| Crystal | Symmetry | System | Functional | Remark | Result |
|---|---|---|---|---|---|
| short-circuited Ag(111)/ZrO2(111)/Ag(111) capacitor with the film in the ferroelectric Pca2_1 phase | - | thickness 6 cation planes, fcc-Ag strained in plane to the ferroelectric, atomically sharp interfaces, monodomain, polarization with respect to the cubic fluorite phase | LDA on r2SCAN+rVV10 geometries | the same calculation in r2SCAN+rVV10 missed its lab check; the electrode is strained by up to 6.2%; includes any change in the interface's bonding | ferroelectric modulation of the electron barrier height (polarisation away from minus towards the electrode) 0.48 eV |
| amorphous oxide of Ga and Zn in the atomic ratio 5:1 | - | Ga atom (bonded to 4 O; 3.16 Å from the defect) at an O vacancy (charge 0; the missing O was bonded to 3 Ga; nearest metals Ga at 1.5 Å, Ga at 1.5 Å, Ga at 2.0 Å, Ga at 3.2 Å and Zn at 3.3 Å) | r2SCAN | such values missed their lab check; a learned potential made the glass | ⁷¹Ga quadrupolar coupling constant C_Q 16.7 MHz; electric field gradient asymmetry parameter 0.85 |
| Ge (Fd-3m) with Mg on 0.781% of the Ge sites (3.4×10²⁰ cm⁻³) | - | periodic array of neutral dopants, at the undoped r2SCAN lattice, no spin-orbit coupling, conduction band edge taken at L | TASK on r2SCAN geometries | not checked against measurements | rigid-band EV − EF of the undoped host at the same hole density 0.361 eV; density of states at EF with the host bands unperturbed and EF shifted to give the same hole concentration 3.1e+21 per eV per cm³ |
| rhombohedral Bi2Se3 | R-3m, no. 166 | fluorine in an interstitial position, Δμi = 0 for all elements, relative to the elemental phases | HSE06 | a lower state may be missing; not checked against measurements | defect formation energy at mid-gap -1.65 eV; ground-state defect charge for EF − EV = Eg/2 -1 e; defect formation energy at the valence band maximum (q = +1) -1.99 eV; defect formation energy at the valence band maximum (q = -1) -1.23 eV |
| diamond cubic Si | Fd-3m | Al on Si's site next to Te on Si's site, charge 0, spin 1/2, about C3v symmetry, nucleus: Si with 4 Si at 2.35 to 2.36 Å, 5.76 Å from the atom with the most spin, mean of 6 alike | HSE06 | the cell is far too small for this state; the isotropic part lacks core polarization | isotropic hyperfine constant a(²⁹Si) -21.4 MHz; axial component b of the ²⁹Si hyperfine tensor (A∥ = a + 2b) -0.35 MHz |
| monoclinic HfO2 | P2_1/c, no. 14 | defect pair of a sulfur substitutional on oxygen and the hafnium vacancy, charge -1, spin 1/2, on the O site with 3 Hf at a mean 2.08 Å, about C1 symmetry, nucleus: O with 3 Hf at 2.06 to 2.11 Å, 3.11 Å from the atom with the most spin | HSE06 | this charge is never the stable one | p-orbital spin population in the atom's PAW sphere 0.024 electrons |
| TaAl3 | I4/mmm, no. 139 | D022, uniaxial [100] tension under a fixed hydrostatic pressure of 4 GPa, all other stress components relaxed, stress and strain taken as increments from the hydrostatic state | r2SCAN | past the first instability in r2SCAN | relative change in volume ΔV/V0 under 13.8% tensile strain 7.3 %; relative change in volume ΔV/V0 under 14.6% tensile strain 7.7 %; relative change in volume ΔV/V0 under 15% tensile strain 7.7 %; relative change in volume ΔV/V0 under 15.6% tensile strain 7.7 %; relative change in volume ΔV/V0 under 16.2% tensile strain 6.9 %; relative change in volume ΔV/V0 under 17.5% tensile strain 1.4 % |
| single Mn atom adsorbed on the Cu(110) surface at a biaxial tensile strain of 3% | - | - | transition-state theory on PBEsol with r2SCAN+rVV10's prefactor | not checked against measurements; the adatom is metastable, as it's lower once it enters or rearranges the surface; only a scale, as the barrier is under 3 kT | jump rate per path along the easiest diffusion direction at 400 °C 1.7e+11 s⁻¹ |
| Mn at the Σ7 (321)[-111] symmetric tilt grain boundary in bcc Mo | - | substituting for Mo, 2.69 solute atoms per nm² | LDA | the solute changed the boundary's structure; the functionals differ on the solute's moment | local magnetic moment on the Mn solute 0.00 μB |
| YAl3N4 | Cm, no. 8 | beryllium substitutional on aluminum, ordered alloy, substitution at a 2a site surrounded by 4 nitrogen atoms on average 1.92 Å away, grown to best favour this substitution, with beryllium and aluminum chemical potentials of -1.33 and -2.23 eV referenced to the pure elements | r2SCAN with HSE06 band edges | the host itself is unstable; the chemical potentials are unsure; not checked against measurements | defect formation energy at the valence band maximum (q = +3) -0.31 eV; defect formation energy at the valence band maximum (q = +2) 0.01 eV; defect formation energy at the valence band maximum (q = 0) 1.74 eV; defect formation energy at the valence band maximum (q = -1) 2.98 eV; defect formation energy at mid-gap 1.13 eV |
| wurtzite AlN | P6_3mc, no. 186 | defect pair of a calcium substitutional on aluminum and a gallium substitutional on aluminum, charge +1, spin 1, about C1 symmetry, nucleus: Al with 4 N at 1.86 to 1.91 Å, 5.27 Å from the atom with the most spin | r2SCAN on HSE06 geometries | - | ²⁷Al CQ 5.82 MHz; atomic spin population (Voronoi partitioning) -0.005 electrons |
| migration of Cu along a Σ3 [1-10](112) symmetric tilt grain boundary in fcc-Ir | - | - | RPBE | the same calculation in r2SCAN missed its lab check; may depend on the cell's width | activation energy in the easiest direction minus the bulk value -0.93 eV; Qgb,min − Q_bulk + E_seg -1.12 eV |
| OH-terminated amorphous SiO2 (4.1 OH nm⁻²) | - | loss peak (mostly the O-H stretch of hydrogen-bonded OH bonded to Hf and Si) in the infrared difference spectrum (after less before, reacting groups only, field normal to the surface, 20 cm-1 line width) of the step O-H* + O-HfI3* → (O)2HfI2* + HI (earlier: HfI4 binds at O-H and loses I as HI), 1.5 nm² per periodic cell | r2SCAN+rVV10 | not checked against measurements; one small patch, and a learned potential made the glass; the product may have lower forms | infrared (IR) absorption intensity lost per simulation cell, as for one line of the same height 130 km/mol |
| RhSi | Pnma | interstitial Re | optB86b-vdW on r2SCAN geometries | not checked against measurements; it pushes an atom of Rh off its site | Re defect formation energy (reference: elemental bulk Re) 3.86 eV |
| β-Si3N4(0001) with 6.0 NH2/nm² and 6.0 NH/nm² | - | band of the antisymmetric Si-N stretch of N bonded to Hf and two Si (one mode per cell) at the reacting site after the step N-H* + N-HfCl3* → (N)2HfCl2* + HCl (earlier: HfCl4 binds at N-H and loses Cl as HCl), 1.5 nm² per periodic cell | rev-vdW-DF2 | the product may have lower forms | average length of the stretching bonds 1.695 angstrom |
| GeSe2 (amorphous) | - | reaction Se-Se + HBr → Se-Br + H-Se of one molecule with one Se-Se bond, at one 2.34 Å bond picked for a low transition state and for a low product, with the attacked Se bonded to 1 Se and 1 Ge, and the leaving Se to 1 Se and 1 Ge at an angle of 101° to the bond, in the product | r2SCAN+rVV10 | a learned potential made the glass | internuclear distance r(Se–Se), attacked atom to leaving atom 2.84 angstrom; separation between the Se under attack and the incoming molecule's Br 2.45 angstrom; d(Br_molecule–H_transferred) 5.51 angstrom; interatomic distance between the departing Se and the migrating H 1.48 angstrom |